## zinc-blende AlSb, (110) surface, film thickness 4.4 Å
PBEsol results
computed lowest direct bandgap: 1.567 eV
observed: bulk AlSb (F-43m): smallest direct gap 2.22 eV (300 K)